Calculated properties

Crystal, Symmetry, System, Method, Result
zeta-Zn13Fe, -, "biaxial ε∥ = -1%, (001) plane", MACE-MPA-0 (machine-learned potential), ΔE vs. the undeformed cell 1.099 meV/atom; average in-plane stress (σxx + σyy)/2 (tensile > 0) -1.233 GPa
hexagonal GaInO3, P63/mmc, "ε = +3% along [0001], all other strain components zero", MACE-MPA-0+D3(BJ) (machine-learned potential), "ΔE vs. the undeformed cell 8.010 meV/atom; uniaxial stress (+ tensile, − compressive) 7.028 GPa"
GeSi3O8, P2/m, +1% [100] uniaxial strain, rigid-ion Morse (force field), "ΔE vs. the undeformed cell 0.947 meV/atom; uniaxial stress (+ tensile, − compressive) 3.510 GPa"
GdFeO3-type lanthanum titanium trioxide, -, "ε_biax = +1.5% in the (001) plane, all other strains zero", DFT (PBEsol), ΔE vs. the undeformed cell 6.303 meV/atom; average in-plane stress (σxx + σyy)/2 (tensile > 0) 5.753 GPa
ZnMgO2, R3m, "ε_biax = +2.4% in the (0001) plane, all other strains zero", PET-OMat-S (machine-learned potential), ΔE vs. the undeformed cell 12.33 meV/atom; average in-plane stress (σxx + σyy)/2 (tensile > 0) 6.344 GPa
AlN, Fm-3m, "-3% biaxial strain in the (001) plane, other dimensions held", DFT (PBE), ΔE vs. the undeformed cell 31.42 meV/atom; average in-plane stress (σxx + σyy)/2 (tensile > 0) -21.41 GPa
beta-elemental tin, I41/amd, "ε_biax = +2% in the (001) plane, all other strains zero", GFN1-xTB (tight binding), ΔE vs. the undeformed cell 14.20 meV/atom; average in-plane stress (σxx + σyy)/2 (tensile > 0) 4.878 GPa
Sr2TiSnO6, P4/mmm, +4.5% shear strain between [110] and [001], DFT (PBE), ΔE vs. the undeformed cell 7.618 meV/atom; shearing stress 4.151 GPa
Hf2SiN4, Fd-3m, +2% biaxial strain in the (111) plane, PET-MAD-S 1.6 (machine-learned potential), ΔE vs. the undeformed cell 15.60 meV/atom; average in-plane stress (σxx + σyy)/2 (tensile > 0) 10.66 GPa
Al2ScLaO6, Imm2, +1.5% [001] uniaxial strain, PET-OMat-S (machine-learned potential), "ΔE vs. the undeformed cell 2.261 meV/atom; uniaxial stress (+ tensile, − compressive) 4.540 GPa"
NiIrRu2, Pmm2, +1.5% [100] uniaxial strain, PET-OMat-S (machine-learned potential), "ΔE vs. the undeformed cell 3.138 meV/atom; uniaxial stress (+ tensile, − compressive) 4.905 GPa"
SnGe4SiN8, Pm, -0.8% [100] uniaxial strain, MACE-MPA-0+D3(BJ) (machine-learned potential), "ΔE vs. the undeformed cell 0.316 meV/atom; uniaxial stress (+ tensile, − compressive) -0.986 GPa"
Ti2NbHfO8, Pmmm, "biaxial ε∥ = +1%, (100) plane", MACE-MPA-0 (machine-learned potential), ΔE vs. the undeformed cell 1.920 meV/atom; average in-plane stress (σxx + σyy)/2 (tensile > 0) 2.617 GPa
Mo4TaTi, P2/m, "biaxial ε∥ = +0.75%, (001) plane", EAM (force field), ΔE vs. the undeformed cell 2.063 meV/atom; average in-plane stress (σxx + σyy)/2 (tensile > 0) 2.701 GPa
rocksalt magnesium monosulfide, -, -1.5% [001] uniaxial strain, SevenNet-l3i5 (machine-learned potential), "ΔE vs. the undeformed cell 1.282 meV/atom; uniaxial stress (+ tensile, − compressive) -1.563 GPa"
Sn4Pb2S3Se3, P2/m, "ε_biax = +1.6% in the (001) plane, all other strains zero", DFT (PBE), ΔE vs. the undeformed cell 4.738 meV/atom; average in-plane stress (σxx + σyy)/2 (tensile > 0) 1.695 GPa
PbSi7C8, P3m1, +0.75% [0001] uniaxial strain, DFT-LDA, "ΔE vs. the undeformed cell 0.914 meV/atom; uniaxial stress (+ tensile, − compressive) 3.682 GPa"
α-cristobalite germanium(IV) oxide, P41212, "ε_biax = +2% in the (001) plane, all other strains zero", MACE-MPA-0 (machine-learned potential), ΔE vs. the undeformed cell 2.043 meV/atom; average in-plane stress (σxx + σyy)/2 (tensile > 0) 1.023 GPa
MoW2O9, Cmmm, "biaxial ε∥ = -0.8%, (100) plane", MACE-MPA-0 (machine-learned potential), ΔE vs. the undeformed cell 2.682 meV/atom; average in-plane stress (σxx + σyy)/2 (tensile > 0) -3.482 GPa
SiGe3, P-4m2, "biaxial ε∥ = -3%, (001) plane", DFT (PBEsol), ΔE vs. the undeformed cell 18.41 meV/atom; average in-plane stress (σxx + σyy)/2 (tensile > 0) -4.662 GPa
ZnPdMg2, P4/mmm, -1% [110] uniaxial strain, PET-OMat-S (machine-learned potential), "ΔE vs. the undeformed cell 0.385 meV/atom; uniaxial stress (+ tensile, − compressive) -0.716 GPa"
rutile (titanium(IV) oxide), -, [100]–[001] shear strain: +1.5%, DFT (PBEsol), ΔE vs. the undeformed cell 0.859 meV/atom; shearing stress 1.780 GPa
silver monoiodide, Fm-3m, "ε_biax = +1.6% in the (001) plane, all other strains zero", DFT (PBEsol), ΔE vs. the undeformed cell 4.188 meV/atom; average in-plane stress (σxx + σyy)/2 (tensile > 0) 1.501 GPa
Ti5CN4, R-3m, -1% biaxial strain in the (0001) plane, GFN1-xTB (tight binding), ΔE vs. the undeformed cell 1.940 meV/atom; average in-plane stress (σxx + σyy)/2 (tensile > 0) -4.270 GPa